First-principles data

When Cp adsorbed on Pt(111) is calculated with rev-vdW-DF2, the d(C_ads–Pt_surf), shortest is 2.07 Å and the largest C-C bond length inside the adsorbate is 1.51 Å.